{"formula": "LaLuO3 (lanthanum lutetium oxide)", "sg": "R-3c, no. 167", "xc": "SCAN", "E_f [eV/atom]": -3.83}
{"formula": "SrCu", "sg": "P63/mmc", "xc": "vdW-DF-cx", "E_f [eV/atom]": -0.02}